Simulation summary

r2SCAN+U predicts that Ni2PtO4 (P222_1, #17) has a formation energy of -0.98 eV atom⁻¹. DFT (r2SCAN) gives a (11-1)-oriented CdHf2O5 surface (Cc, #9) a surface energy per unit area of 1.26 J/m2.